the gas-phase ion-pair formation e⁻ + YH(OiPr)2 → YH(OiPr)⁺ + OiPr⁻ + e⁻
functional: r2SCAN-D4//ωB97X-D3(BJ)
remark: not checked against measurements
thermodynamic threshold energy at 0 K: 8.71 eV

gas-phase dissociative electron attachment e⁻ + La(OH)(OEt)2 → La(OEt)2⁻ + OH
functional: PBE0-D3(BJ)//ωB97X-D3(BJ)
remark: not checked against measurements
thermodynamic threshold energy at 0 K: 4.40 eV

the gas-phase dissociative electron attachment e⁻ + GeCl3(hfac) → GeCl3⁻ + hfac, hfac: hexafluoroacetylacetonato
functional: PBE0-D3(BJ)//ωB97X-D3(BJ)
remark: not checked against measurements
thermodynamic threshold energy at 0 K: -0.94 eV

gas-phase dissociative ionization e⁻ + Co(acac)(C2H4) → Co(acac) + C2H4⁺ + 2 e⁻, acac: acetylacetonato
functional: ωB97M-V//ωB97X-D3(BJ)
remark: not checked against measurements
thermodynamic threshold energy at 0 K: 11.82 eV

gas-phase dissociative electron attachment e⁻ + AuCl(PMe3) → Au(PMe3) + Cl⁻
functional: CCSD(T)//ωB97X-D3(BJ)
remark: not checked against measurements
thermodynamic threshold energy at 0 K: 1.09 eV

gas-phase ion-pair formation e⁻ + GaF3(SMe2) → GaF2(SMe2)⁺ + F⁻ + e⁻
functional: CCSD(T)//ωB97X-D3(BJ)
remark: not checked against measurements
thermodynamic threshold energy at 0 K: 9.13 eV

gas-phase dissociative electron attachment e⁻ + NbCl5(NHMe2) → NbCl5⁻ + HNMe2
functional: r2SCAN-D4//ωB97X-D3(BJ)
remark: not checked against measurements
thermodynamic threshold energy at 0 K: -1.82 eV

gas-phase dissociative electron attachment e⁻ + As(NH2)(NHtBu)2 → As(NHtBu)2⁻ + NH2
functional: B2GP-PLYP-D3(BJ)//ωB97X-D3(BJ)
remark: not checked against measurements
thermodynamic threshold energy at 0 K: 2.10 eV

the gas-phase dissociative electron attachment e⁻ + MgCp(OSiMe3) → MgCp + OSiMe3⁻
functional: r2SCAN-D4//ωB97X-D3(BJ)
remark: not checked against measurements
thermodynamic threshold energy at 0 K: 1.99 eV

gas-phase dissociative ionization e⁻ + Ta(NEt)F3 → TaF3 + NEt⁺ (rearranged) + 2 e⁻
functional: CCSD(T)//ωB97X-D3(BJ)
remark: not checked against measurements
thermodynamic threshold energy at 0 K: 12.81 eV

the gas-phase dissociative electron attachment e⁻ + SbH(tBu)2 → Sb(tBu)2⁻ + H
functional: PBE0-D3(BJ)//ωB97X-D3(BJ)
remark: not checked against measurements
thermodynamic threshold energy at 0 K: 1.68 eV

the gas-phase ion-pair formation e⁻ + VH(vinyl)3 → VH(vinyl)2⁺ (rearranged) + C2H3⁻ + e⁻
functional: r2SCAN-D4//ωB97X-D3(BJ)
remark: not checked against measurements
thermodynamic threshold energy at 0 K: 7.68 eV